DFT results

crystal, space group, system, functional, calculated band-gap energy [eV]
Ir1 Ni1 Y2 (110) surface, "Fm-3m, No. 225", film thickness 4.8 Å, r2SCAN meta-GGA, 0.00